DFT results

FeCoB2 in Amm2, (010) surface, 4.3 Å film / GGA-PBE / net spin moment: 0.53 μ_B/atom
MnFeCl4 in C2/m, sheet, 2 layers / rev-vdW-DF2 / net spin moment: 1.50 μ_B/atom
CoAg3 in Pm-3m / WC / net spin moment: 0.37 μ_B/atom
Mn2PtNi9 in Cmmm / LDA / net spin moment: 0.85 μ_B/atom